- F-decorated O vacancy near the interface of amorphous Al2O3 on amorphous InGaZn4O7, a-InGaZn4O7 side of interface 1, d = 1.0 Å: hybrid DFT (HSE06) (remark: one site in one model; a lower structure may be missing; not checked against measurements) energy to release F to an interstitial site 7.0 Å into amorphous InGaZn4O7, Fermi level at the VBM of amorphous InGaZn4O7 -1.19 eV, fluorine binding energy with respect to interstitial F 7.0 Å into amorphous InGaZn4O7 (positive = bound), Fermi level in the middle of the amorphous InGaZn4O7 band gap 1.28 eV, energy to release F to an interstitial site 7.0 Å into amorphous InGaZn4O7, Fermi level at the CBM of amorphous InGaZn4O7 1.37 eV